Computed values

Task: estimate the RPBE//rev-vdW-DF2 result for cyclo[CCHCHCHCHCH] adsorbed on Al-terminated RuAl(100) (remark: the same calculation in rev-vdW-DF2 missed its lab check).
Answer: formation energy relative to CH4(g) and H2(g) 7.24 eV

Q: What does r2SCAN meta-GGA give for a-In-Ga-O (In:Ga = 1:2) containing an O_i defect (at a site where it rests at charge 0 as a peroxide ion, with O bonded to Ga at 1.95 Å, In at 2.36 Å, and O bonded to Ga at 1.91 Å, In at 2.17 Å, Fermi level at the conduction band minimum, against ½O2) (remark: a learned potential made the glass; not checked against measurements, and a related check on crystals missed; one site in one model; includes a lasting rearrangement of the glass)?
A: The formation energy in charge state -2 is -1.27 eV.

Task: estimate the HISS result for O-site Cl in amorphous In-Zn mixed oxide ([In]:[Zn] = 1:1) (at an O site originally bonded to Zn at 1.93 Å, In at 2.11 Å, In at 2.13 Å, In at 2.62 Å, Fermi level at the conduction band minimum, against ½Cl2 and ½O2) (remark: a learned potential made the glass; not checked against measurements; one site in one model; in a larger cell the conduction band may take its electrons; includes a lasting rearrangement of the glass).
Answer: formation energy in charge state -1 2.65 eV

Task: estimate the optB88-vdW//rev-vdW-DF2 result for Ti(CH3CH(CH3)O)(CH3C(CH3)O) adsorbed on Si/Ti-terminated Ti5Si3(0001) (remark: the same calculation in rev-vdW-DF2 missed its lab check; its magnetic state may differ from rev-vdW-DF2's; the program warned about an electronic state).
Answer: formation energy taking Ti(s), CH4(g), H2O(g) and H2(g) as the reference states -0.37 eV

Task: estimate the rev-vdW-DF2 result for one rhodium atom adsorbed on the (111) surface of rhodium already carrying 11.9 oxygen atoms per square nanometer (1.01 nm² cell) (remark: this method missed its lab check on clean surfaces).
Answer: ΔE_f (reference: Rh(s)) 1.30 eV and change in adsorbate binding energy from the clean surface (positive = weakened, negative = strengthened) -0.25 eV

Task: estimate the r2SCAN+rVV10//rev-vdW-DF2 result for CH3CC(O)CHC* on Ru(0001) (remark: the same calculation in rev-vdW-DF2 missed its lab check).
Answer: reaction energy to form it from the gases CH4, H2O and H2 5.21 eV

Task: estimate the optB88-vdW//rev-vdW-DF2 result for CHCHC(O)CCHC* on Mo(110) (remark: the same calculation in rev-vdW-DF2 missed its lab check).
Answer: reaction energy to form it from the gases CH4, H2O and H2 4.80 eV

Task: estimate the RPBE//rev-vdW-DF2 result for Al(N(CH3)2)(Me-amd) adsorbed on Al/Ni-terminated NiAl(110) (Me-amd: N,N'-dimethylacetamidinate) (remark: the same calculation in rev-vdW-DF2 missed its lab check).
Answer: formation energy taking Al(s), CH4(g), NH3(g) and H2(g) as the reference states 5.68 eV

Q: What does rev-vdW-DF2 give for adsorbed cyclo[C(CH2CH3)(Si)CHCHCHCH] on the Ni-terminated δ-Ni2Si(100) surface (axes b < a < c) (remark: this method missed its lab check)?
A: The reaction energy to form it from the gases CH4, SiH4 and H2 is 4.62 eV.

Task: estimate the rev-vdW-DF2 result for SiH3SiHSiH3 adsorbed on the Si-terminated NbSi2(10-12) surface (remark: this method missed its lab check; some starts fell apart, so it may be short-lived).
Answer: formation energy relative to SiH4(g) and H2(g) -1.65 eV

Q: What does HISS give for interstitial oxygen in low-density amorphous InGaZnO4 (5.24 g/cm³) (at a site where it rests at charge 0 as a peroxide ion, with O bonded to In at 2.14 Å, In at 2.15 Å, and O bonded to Zn at 2.04 Å, In at 2.28 Å, Fermi level at the conduction band minimum, against ½O2) (remark: a learned potential made the glass; not checked against measurements, and a related check on crystals missed; a single hole may be bound too weakly; one site in one model)?
A: The formation energy in charge state -1 is -0.10 eV.

Task: estimate the HSE06 (relaxed in HSE06) result for F on O's site in amorphous In-Zn oxide (In:Zn = 1:3) (at an O site originally bonded to Zn at 1.92 Å, Zn at 2.15 Å, In at 2.17 Å, In at 2.43 Å, Fermi level at the conduction band minimum, against ½F2 and ½O2) (remark: a learned potential made the glass; not checked against measurements; one site in one model).
Answer: formation energy in charge state +1 -1.24 eV

Task: estimate the r2SCAN+rVV10//rev-vdW-DF2 result for CH3CH2CH2C* on Ir(111) (remark: the same calculation in rev-vdW-DF2 missed its lab check).
Answer: formation energy relative to CH4(g) and H2(g) 1.95 eV

Task: estimate the r2SCAN+rVV10//rev-vdW-DF2 result for Mo(N(CH3)2)3(NH2) adsorbed on Mo/N-terminated β-Mo2N(001) (remark: the same calculation in rev-vdW-DF2 missed its lab check).
Answer: formation energy taking Mo(s), CH4(g), NH3(g) and H2(g) as the reference states 2.55 eV

Task: estimate the r2SCAN+rVV10//rev-vdW-DF2 result for CHCHCHCH adsorbed on Si-terminated C54-TiSi2(111) (remark: the same calculation in rev-vdW-DF2 missed its lab check).
Answer: formation energy relative to CH4(g) and H2(g) 4.81 eV

Task: estimate the RPBE//rev-vdW-DF2 result for CCCCC adsorbed on Al-terminated γ-TiAl(110) (remark: the same calculation in rev-vdW-DF2 missed its lab check).
Answer: formation energy relative to CH4(g) and H2(g) 8.03 eV